DFT results

LAK on r²SCAN geometries gives Mn-doped ZnO (P63mc, 2.78% of Zn sites substituted, 1.2×10²¹ cm⁻³) (periodic dopants in the neutral charge state, lattice vectors of the r2SCAN-relaxed undoped host, spin-orbit effects omitted) (remark: not checked against measurements) a calculated centroid of the second-lowest majority-spin Mn-d-derived gap state relative to E_VBM of 0.86 eV, a calculated bottom of the second-lowest majority-spin Mn d level in the gap (above the valence band edge) of 0.77 eV, a calculated top of the second-lowest majority-spin Mn d level in the gap (above the valence band edge) of 0.95 eV, a filling of the second-lowest in-gap Mn d level (majority spin) of 100 % and a share on Mn of the second-lowest majority-spin Mn d level in the gap of 67 %.